According to hybrid DFT (HSE06), a complex of In on the Hf site and Ba on the Hf site (In_Hf–Ba_Hf) in m-hafnium oxide has an Eb (EF = Ev + Eg/2, isolated defects minus complex) of -0.12 eV and an Eb (n-type limit, EF = Ec, isolated defects minus complex) of -0.12 eV.